Compound	Space group	System	Method	Result	observed
BaNb3O9Sr2	P4/mmm	(001)-plane biaxial strain: -2.25%, cell clamped out of plane	GGA-PBEsol	mean nearest-neighbour distance 2.146 angstrom; minimum first-shell coordination distance d_min of Sr 2.783 angstrom; longest Sr bond length in the first coordination shell 2.816 angstrom	-
Ba2Pb	Pnma	-	PET-OMAD-S (machine-learned potential)	heat of formation -0.58 eV atom⁻¹	formation enthalpy = -201 kJ/mol
GeSbScSe4	I-4m2	uniaxial [001] strain of -2.4%	GGA-PBEsol	E_strained − E_unstrained 6.140 meV per atom; σ_uniaxial (tensile > 0) -3.537 GPa	-
CaH2O2	P-3m1	-	PBE+D3(BJ)	directional harmonic mean hole mass ⟨1/mh*⟩⁻¹ 1.255 m₀	-